First-principles data

Q: What does r²SCAN+rVV10 give for Y6In2O (Fm-3m) (remark: the magnetic order is undecided)?
A: The magnetization M is 0.0 Bohr magnetons per atom.

Task: estimate the DFT (r2SCAN) result for Ba8Bi10O27 (R-3).
Answer: magnetization M 0.0 Bohr magnetons per atom

Q: What does HSEsol give for CuK2NbS4 (Fddd)?
A: The magnetization M is 0.0 Bohr magnetons per atom.

Q: What does r²SCANh give for O4Ti2V (C2/c)?
A: The magnetization M is 0.0 Bohr magnetons per atom.

Task: estimate the DFT (r2SCAN) result for AgInMnTe3 (Cm).
Answer: magnetization M 0.0 Bohr magnetons per atom

Task: estimate the r²SCAN+rVV10 result for BiCa2F (P4/nmm).
Answer: magnetization M 0.0 Bohr magnetons per atom

Q: What does DFT (r2SCAN) give for F4Li2V (Imma)?
A: The magnetization M is 0.0 Bohr magnetons per atom.

Q: What does rev-vdW-DF2 give for InSbSe (Pnma)?
A: The magnetization M is 0.0 Bohr magnetons per atom.

Task: estimate the HSE06+D3 result for KLiTe (P4/nmm).
Answer: magnetization M 0.0 Bohr magnetons per atom

Task: estimate the hybrid DFT (HSE06) result for Cu2MgSiSe4 (I-42m).
Answer: magnetization M 0.0 Bohr magnetons per atom

Q: What does DFT (r2SCAN) give for BiLaSe (P4/nmm)?
A: The magnetization M is 0.0 Bohr magnetons per atom.

Q: What does r²SCAN+rVV10 give for CdIn2S4 (Fd-3m)?
A: The magnetization M is 0.0 Bohr magnetons per atom.

Task: estimate the r²SCANh result for Ba4O9Ta2 (P-62m).
Answer: magnetization M 0.0 Bohr magnetons per atom

Task: estimate the DFT (r2SCAN) result for C5Ti8 (R-3m).
Answer: magnetization M 0.0 Bohr magnetons per atom

Q: What does r²SCAN0 give for calcium ferrite-type Al2CaO4?
A: The magnetization M is 0.0 Bohr magnetons per atom.

Q: What does DFT (r2SCAN) give for InMgY (P-62m)?
A: The magnetization M is 0.0 Bohr magnetons per atom.

Task: estimate the DFT (r2SCAN) result for HfMn3 (P3m1).
Answer: magnetization M 0.0 Bohr magnetons per atom

Q: What does r²SCAN+rVV10 give for Ca2Ge3O8 (C2/m)?
A: The magnetization M is 0.0 Bohr magnetons per atom.

Task: estimate the hybrid DFT (HSE06) result for O4ScY (Cm).
Answer: magnetization M 0.0 Bohr magnetons per atom

Task: estimate the DFT (r2SCAN) result for Zr6ZnIn5 (Cmmm).
Answer: magnetization M 0.0 Bohr magnetons per atom

Task: estimate the r²SCAN+rVV10 result for BaSn2O3 (Cmcm).
Answer: magnetization M 0.0 Bohr magnetons per atom

Q: What does DFT (r2SCAN) give for La2Ni3 (Cmce)?
A: The magnetization M is 0.0 Bohr magnetons per atom.

Q: What does DFT (r2SCAN) give for Ge5ScV5 (C2/m) (remark: the magnetic order is undecided)?
A: The magnetization M is 0.1 Bohr magnetons per atom.

Q: What does DFT (r2SCAN) give for Sr5Zn6 (Cmmm)?
A: The magnetization M is 0.0 Bohr magnetons per atom.

Q: What does r²SCAN+rVV10 give for ordered PbSe0.5S0.5 (R-3m)?
A: The magnetization M is 0.0 Bohr magnetons per atom.

Task: estimate the DFT (r2SCAN) result for AgNiTh (Cmcm).
Answer: magnetization M 0.0 Bohr magnetons per atom

Q: What does DFT (r2SCAN) give for Ni3Zn4 (P63/m)?
A: The magnetization M is 0.0 Bohr magnetons per atom.

Q: What does hybrid DFT (HSE06) give for rhombohedral AlBiO3?
A: The magnetization M is 0.0 Bohr magnetons per atom.

Task: estimate the DFT (r2SCAN) result for Ge3La2LiNi4 (P-4m2).
Answer: magnetization M 0.0 Bohr magnetons per atom

Task: estimate the r²SCAN+rVV10 result for Sr5Sn2As6 (Pbam).
Answer: magnetization M 0.0 Bohr magnetons per atom

Task: estimate the DFT (r2SCAN) result for Ir5V (Cmmm).
Answer: magnetization M 0.0 Bohr magnetons per atom

Q: What does DFT (PBEsol) give for Co13Pt3 (P-6m2)?
A: The magnetization M is 1.4 Bohr magnetons per atom.